- amorphous-phase In2O3, O atom (bonded to 3 In; 3.31 Å from the defect) (the lower in coupling of 2 such) at interstitial H (charge +1; as a hydroxyl; nearest metals In at 2.7 Å, In at 2.7 Å, In at 2.7 Å, In at 3.2 Å and In at 3.8 Å): r2SCAN meta-GGA (remark: such values missed their lab check; a learned potential made the glass; the structure isn't a minimum in HSE06; the sign means little, as η is near 1) ¹⁷O quadrupolar coupling constant C_Q 3.91 MHz, quadrupole asymmetry parameter η 0.93
- amorphous oxide of In and Zn in the atomic ratio 5:1, O atom (bonded to 3 In and 1 Zn; 3.07 Å from the defect) at an O vacancy holding two H (charge 0; as two H on metals; the missing O was bonded to 3 In; nearest metals In at 1.8 Å, In at 2.2 Å, In at 2.3 Å, In at 3.1 Å and In at 3.3 Å): r2SCAN meta-GGA (remark: not checked against measurements; a learned potential made the glass; includes a lasting rearrangement of the glass; with the core hole its sign may differ) initial-state O 1s core-level binding energy shift relative to the O average in the defect-free film 0.19 eV, O 1s binding energy shift in the initial-state approximation, relative to the same atom without the defect 0.16 eV
- amorphous WO3, reaction W-O + H2 → W-H + H-O of one molecule with one W-O bond, at one 1.83 Å bond picked as typical, with the attacked W bonded to 6 O, and the leaving O to 2 W at an angle of 112° to the bond: r2SCAN+rVV10 (remark: this method missed its lab check on reaction energies; a learned potential made the glass; its cells are open ones, with large voids; the search is unsure in glasses with a metal; reducing the cations instead may be far more favourable; the attacked bond doesn't fully break) E(product) − E(empty glass) − E(free molecule) 0.83 eV
- fully OH-covered Si-face 4H-SiC(0001) surface (one OH on each surface Si), band of the O-H stretch of weakly hydrogen-bonded OH bonded to Si (3 modes per cell) at the reacting site after the step O-H* + HfCl4 → O-HfCl3* + HCl, 1.0 nm² surface cell: GGA-PBEsol (remark: not checked against measurements; an idealized termination; the product may have lower forms; rough, from few k-points) in-plane IR intensity per cell (x + y) 880 km/mol
- bare Mo(110), surface Mo atom (bonded to H and 10 Mo, and to B of the adsorbate; level with the adsorbate-free surface's top heavy atom; one of 3 alike) beside intact adsorbed BH3, coverage 0.89 per nm²: RPBE ΔSCF on r2SCAN+rVV10 geometries (remark: its lab check passed, but had no case like this) Mo 3d5/2 BE (vs. EF, one-point calibration to experiment) 227.74 eV, binding energy offset of the molybdenum 3d5/2 photoemission peak from the substrate's own peak -0.16 eV
- bare Pt(111), ordered monolayer of the phosphonic acid C6H2F5O3P (R-PO(OH)2 → RPO3H* + ½ H2, R = pentafluorophenyl), 3 molecules per nm², 1 per cell: r2SCAN+rVV10 on rev-vdW-DF2 geometries (remark: this kind of calculation missed its lab check; such changes were mostly too negative) work function change upon coating -0.37 eV
- bare (0001) face of beta-Si3N4, O atom (bonded to C; O-C 1.16 Å) of intact adsorbed dicobalt hexacarbonyl tert-butylacetylene, 0.67 nm⁻² coverage: r2SCAN on r2SCAN+rVV10 geometries (remark: the surface is metastable, as it has a lower form; partly dissociated, with a bond stretched by over 18%; at best metastable, as a reacted form is lower; a bond of the surface opens) ground-state Bader charge of O -1.17 e, Bader charge on O in the core-hole state, including the charge of the hole -0.72 e, Bader electrons gained by the adsorbate upon core-hole creation (overestimates the charge transfer) 0.43
- wurtzite GaN (P63mc), Ca on Ga's site next to Si on Ga's site, charge +1, spin 1/2, about C1 symmetry, nucleus: Ga with 4 N at 1.93 to 1.96 Å, 1.96 Å from the atom with the most spin: HSE06 hybrid DFT (remark: the isotropic part lacks core polarization) isotropic hf interaction constant a of ⁶⁹Ga -97.5 MHz, dipolar hyperfine coupling T(⁶⁹Ga) (A∥ = A_iso + 2T) 1.40 MHz